Simulation summary

When a Ga atom (bonded to 4 O; 3.67 Å from the defect) at interstitial H (charge -1; as a hydroxyl; nearest metals Ga at 2.3 Å, Ga at 2.5 Å, Ga at 2.6 Å, Ga at 2.9 Å and Ga at 3.2 Å) in am-Ga2O3 is calculated with DFT-r2SCAN (remark: such values missed their lab check; a learned potential made the glass; metals trap two of the electrons, and in HSE06 such forms are almost never as stable as charge +1; includes a lasting rearrangement of the glass; the sign means little, as η is near 1), the quadrupole coupling C_Q of ⁷¹Ga is 13.5 MHz and the field-gradient asymmetry η is 0.95.

We ran transition-state theory on optB88-vdW//r2SCAN+rVV10 on tricarbonyl(trimethylenemethane)ruthenium adsorbed on a full inhibitor layer of butylphosphonic acid (bound by BuPO3H2 + H* → PC4H10O3* + H2; 5.1 per nm²), less one molecule per cell, on Si(100)-(2×1), with one H on each dimer atom (1.18 nm² cell) (remark: not checked against measurements; with estimated vibrations) and found that its Arrhenius activation energy of molecular desorption (250 °C) is 0.68 eV, its log10 of the rate constant of molecular desorption in s⁻¹ (150 °C) is 9.5, its log10 of the rate constant of molecular desorption in s⁻¹ (250 °C) is 11.0 and its log10 of the rate constant of molecular desorption in s⁻¹ (350 °C) is 12.1.

When L12 NbZn3 (r2SCAN structure) is calculated with r2SCAN with spin–orbit coupling, the product ρλ of resistivity and mean free path (constant mean free path) is 15.0 ×10⁻¹⁶ Ω m².

We ran DFT-PBEsol on a pair made of the O vacancy and S replacing O in α-aluminum(III) oxide (in the lowest form on its migration path) (remark: a rival form or path lies close; not checked against measurements) and found that its relaxation volume (charge +2, Fermi level at the valence band top) is 15.4 Å³ and its relaxation volume (charge +2, Fermi level at the conduction band bottom) is 31.8 Å³.